r²SCAN gives Y4In5Ga2 in P2/m a per-atom electron population of the occupied Y(4d) states of 2.1, an occupied Y 4d band center relative to the Fermi level of -1.99 eV, a per-atom electron population of the occupied In(5s) states of 1.1, an occupied In 5s band center relative to the Fermi level of -5.55 eV, a per-atom electron population of the occupied In(5p) states of 2.1 and an occupied In 5p band center relative to the Fermi level of -2.41 eV.

r²SCAN predicts that Ag3IF2 in C2/m has a hole effective mass along the b axis of 2.1 m₀, a hole effective mass mh* at 6° from the (100) normal of 3.3 m₀ and an effective hole mass along a direction tilted 6° from the c axis of 17 m₀.

r²SCAN+rVV10 predicts that Bi4GaIn3 in P-43m has an E_form of 0.06 eV/atom.

r²SCAN predicts that W3V8Ti in P3m1 has a Vzz(Ti) of 0.89 ×10²¹ V/m², a η of the EFG at Ti of 0.00, an unsigned quadrupole coupling constant (QCC) of Ti of 5.31 MHz and a Ti NQR frequency ν_NQR (highest line) of 1.14 MHz.

r²SCAN + spin-orbit coupling predicts that Cu2KICl2 in P2_1/m has a VB spin splitting of 0.00 meV, a valence-band spin-splitting coefficient α of 0.00 eV Å, a CB spin splitting of 0.00 meV and a spin-splitting coefficient α for conduction electrons of 0.00 eV Å.

r²SCAN gives CrMo4W4 in Fmmm an Im ε_inter at ħω = 3 eV of 20 and an Im ε_inter at ħω = 5 eV of 25.

r²SCAN predicts that Ir3ErB2 in P6/mmm has an Im ε_inter at ħω = 3 eV of 18 and an Im ε_inter at ħω = 5 eV of 9.7.

r²SCAN predicts that InNi6Cr in P4/mmm has a volume per atom of 11.8 Å³ per atom.